- YCu2AlSi (space group I4mm, #107): r²SCAN σ_abs/V for a small spherical nanoparticle in water at λ = 400–700 nm 18 μm²/μm³, σ_abs/V for a small spherical nanoparticle in water at λ = 700–1350 nm 7.5 μm²/μm³
- Ga3Bi (space group Pm-3m, #221): r²SCAN σ_abs/V for a small spherical nanoparticle in water at λ = 400–700 nm 6.5 μm²/μm³, σ_abs/V for a small spherical nanoparticle in water at λ = 700–1350 nm 0.98 μm²/μm³
- PdPtSb (space group P4/nmm, #129): r²SCAN σ_abs/V for a small spherical nanoparticle in water at λ = 400–700 nm 19 μm²/μm³, σ_abs/V for a small spherical nanoparticle in water at λ = 700–1350 nm 5.5 μm²/μm³
- BaSr2 (space group R-3m, #166): r²SCAN σ_abs/V for a small spherical nanoparticle in water at λ = 400–700 nm 54 μm²/μm³, σ_abs/V for a small spherical nanoparticle in water at λ = 700–1350 nm 9.8 μm²/μm³
- W2Rh9Pt (space group P4/mmm, #123): r²SCAN σ_abs/V for a small spherical nanoparticle in water at λ = 400–700 nm 7.0 μm²/μm³, σ_abs/V for a small spherical nanoparticle in water at λ = 700–1350 nm 2.2 μm²/μm³
- Ti2O (space group Cmcm, #63): r²SCAN σ_abs/V for a small spherical nanoparticle in water at λ = 400–700 nm 15 μm²/μm³, σ_abs/V for a small spherical nanoparticle in water at λ = 700–1350 nm 4.6 μm²/μm³
- AuAsTe (space group P-1): r2SCAN+rVV10 σ_abs/V for a small spherical nanoparticle in water at λ = 400–700 nm 13 μm²/μm³, σ_abs/V for a small spherical nanoparticle in water at λ = 700–1350 nm 4.2 μm²/μm³
- Zr2MnFe3 (space group R-3m, #166): r²SCAN σ_abs/V for a small spherical nanoparticle in water at λ = 400–700 nm 13 μm²/μm³, σ_abs/V for a small spherical nanoparticle in water at λ = 700–1350 nm 3.6 μm²/μm³
- L12 LuAl3: r²SCAN σ_abs/V for a small spherical nanoparticle in water at λ = 400–700 nm 8.9 μm²/μm³, σ_abs/V for a small spherical nanoparticle in water at λ = 700–1350 nm 5.5 μm²/μm³
- Sc7Sn3C2 (space group Cmmm, #65): r²SCAN σ_abs/V for a small spherical nanoparticle in water at λ = 400–700 nm 12 μm²/μm³, σ_abs/V for a small spherical nanoparticle in water at λ = 700–1350 nm 4.0 μm²/μm³
- Nb2Rh9Cu (space group P4/mmm, #123): r²SCAN σ_abs/V for a small spherical nanoparticle in water at λ = 400–700 nm 7.6 μm²/μm³, σ_abs/V for a small spherical nanoparticle in water at λ = 700–1350 nm 2.7 μm²/μm³
- TiNiZn3 (space group Pm-3m, #221): r²SCAN σ_abs/V for a small spherical nanoparticle in water at λ = 400–700 nm 16 μm²/μm³, σ_abs/V for a small spherical nanoparticle in water at λ = 700–1350 nm 5.4 μm²/μm³
- CaHfPd2 (space group P4/mmm, #123): r²SCAN σ_abs/V for a small spherical nanoparticle in water at λ = 400–700 nm 31 μm²/μm³, σ_abs/V for a small spherical nanoparticle in water at λ = 700–1350 nm 5.2 μm²/μm³
- LaScS2 (space group R-3m, #166): r²SCAN σ_abs/V for a small spherical nanoparticle in water at λ = 400–700 nm 48 μm²/μm³, σ_abs/V for a small spherical nanoparticle in water at λ = 700–1350 nm 6.3 μm²/μm³
- ZrInBi (space group P4/nmm, #129): r2SCAN+rVV10 σ_abs/V for a small spherical nanoparticle in water at λ = 400–700 nm 11 μm²/μm³, σ_abs/V for a small spherical nanoparticle in water at λ = 700–1350 nm 3.1 μm²/μm³
- La3Pt4As2 (space group C2/m, #12): r²SCAN σ_abs/V for a small spherical nanoparticle in water at λ = 400–700 nm 15 μm²/μm³, σ_abs/V for a small spherical nanoparticle in water at λ = 700–1350 nm 5.3 μm²/μm³
- La2RuRh4B4 (space group Fmmm, #69): r²SCAN σ_abs/V for a small spherical nanoparticle in water at λ = 400–700 nm 14 μm²/μm³, σ_abs/V for a small spherical nanoparticle in water at λ = 700–1350 nm 4.2 μm²/μm³
- La2Pd9Bi (space group P4/mmm, #123): r²SCAN σ_abs/V for a small spherical nanoparticle in water at λ = 400–700 nm 12 μm²/μm³, σ_abs/V for a small spherical nanoparticle in water at λ = 700–1350 nm 5.7 μm²/μm³
- PtAsS (space group P2_13, #198): r²SCAN σ_abs/V for a small spherical nanoparticle in water at λ = 400–700 nm 11 μm²/μm³, σ_abs/V for a small spherical nanoparticle in water at λ = 700–1350 nm 11 μm²/μm³
- CaMg7Ag5 (space group Imm2): r²SCAN σ_abs/V for a small spherical nanoparticle in water at λ = 400–700 nm 23 μm²/μm³, σ_abs/V for a small spherical nanoparticle in water at λ = 700–1350 nm 1.6 μm²/μm³
- Ni3Bi2S2 (space group R-3m, #166): r²SCAN σ_abs/V for a small spherical nanoparticle in water at λ = 400–700 nm 15 μm²/μm³, σ_abs/V for a small spherical nanoparticle in water at λ = 700–1350 nm 5.7 μm²/μm³
- Ta2NbGa (space group P4/mmm): r²SCAN σ_abs/V for a small spherical nanoparticle in water at λ = 400–700 nm 11 μm²/μm³, σ_abs/V for a small spherical nanoparticle in water at λ = 700–1350 nm 3.5 μm²/μm³
- Nb12Al3Sn (space group Pmmm): r²SCAN σ_abs/V for a small spherical nanoparticle in water at λ = 400–700 nm 11 μm²/μm³, σ_abs/V for a small spherical nanoparticle in water at λ = 700–1350 nm 4.6 μm²/μm³
- Sr3CaRh (space group Ima2, #46): r²SCAN σ_abs/V for a small spherical nanoparticle in water at λ = 400–700 nm 40 μm²/μm³, σ_abs/V for a small spherical nanoparticle in water at λ = 700–1350 nm 8.7 μm²/μm³
- Ca3NiPd (space group P2_1/m, #11): r²SCAN σ_abs/V for a small spherical nanoparticle in water at λ = 400–700 nm 31 μm²/μm³, σ_abs/V for a small spherical nanoparticle in water at λ = 700–1350 nm 5.9 μm²/μm³
- Zn12InAl6 (space group R-3m, #166): r²SCAN σ_abs/V for a small spherical nanoparticle in water at λ = 400–700 nm 4.8 μm²/μm³, σ_abs/V for a small spherical nanoparticle in water at λ = 700–1350 nm 1.4 μm²/μm³
- ScCuP2 (space group P4/nmm, #129): r²SCAN σ_abs/V for a small spherical nanoparticle in water at λ = 400–700 nm 14 μm²/μm³, σ_abs/V for a small spherical nanoparticle in water at λ = 700–1350 nm 5.9 μm²/μm³
- La3Cu4Al4 (space group I-43m): r²SCAN σ_abs/V for a small spherical nanoparticle in water at λ = 400–700 nm 17 μm²/μm³, σ_abs/V for a small spherical nanoparticle in water at λ = 700–1350 nm 5.0 μm²/μm³
- In2Bi (space group P6_3/mmc, #194): r2SCAN+rVV10 σ_abs/V for a small spherical nanoparticle in water at λ = 400–700 nm 7.1 μm²/μm³, σ_abs/V for a small spherical nanoparticle in water at λ = 700–1350 nm 2.2 μm²/μm³
- KTa2Te4 (space group C2/m): r2SCAN+rVV10 σ_abs/V for a small spherical nanoparticle in water at λ = 400–700 nm 9.8 μm²/μm³, σ_abs/V for a small spherical nanoparticle in water at λ = 700–1350 nm 5.7 μm²/μm³
- NdMgSn (space group I4/mmm, #139): r²SCAN σ_abs/V for a small spherical nanoparticle in water at λ = 400–700 nm 14 μm²/μm³, σ_abs/V for a small spherical nanoparticle in water at λ = 700–1350 nm 6.9 μm²/μm³
- CaCuGe3 (space group C2/m, #12): r²SCAN σ_abs/V for a small spherical nanoparticle in water at λ = 400–700 nm 15 μm²/μm³, σ_abs/V for a small spherical nanoparticle in water at λ = 700–1350 nm 4.5 μm²/μm³